First-principles data

With revPBE, we obtain for half-Heusler ZnLiP a hole mass (harmonic mean over directions) of 0.222 m_e.
Calculations on TaVO5 (Pnma) (-2.4% biaxial strain in the (001) plane) with r²SCAN (remark: doubtful) yield a hole mass (harmonic mean over directions) of 1.870 m_e.
Calculations on Ti₂ZrPb₃O₉ (#25) (-1% (001) biaxial strain) with GGA-PBEsol (remark: doubtful) yield a hole mass (harmonic mean over directions) of 0.500 m_e.
With r2SCAN+rVV10, we obtain for GeBi2As2I2 (R-3m) (remark: doubtful: the gap is so narrow that the bands may be inverted) a hole mass (harmonic mean over directions) of 0.038 m_e.
With DFT-LDA, we obtain for SiBr4 (P21/c) (+1.5% uniaxial strain along [001], other dimensions held) a hole mass (harmonic mean over directions) of 2.390 m_e.
Calculations on ordered InSe₀.₅S₀.₅ (#187) (-2% (0001) biaxial strain) with vdW-DF-C09 yield a hole mass (harmonic mean over directions) of 0.226 m_e, an energy relative to the unstrained cell of 5.695 meV/atom and a mean in-plane stress, positive in tension of -1.766 GPa.
With PBE+D3(BJ), we obtain for Al₂Ga₃B₃N₈ (#25) (remark: doubtful) a hole mass (harmonic mean over directions) of 0.698 m_e.
Calculations on B2NP (P3m1) with GFN1-xTB (tight binding) yield a hole mass (harmonic mean over directions) of 0.366 m_e, a shear modulus (Hill average) of 174.3 GPa, a Young's modulus (Hill average) of 412.8 GPa, an elastic constant C11 of 435.3 GPa and an elastic constant C12 of 85.16 GPa.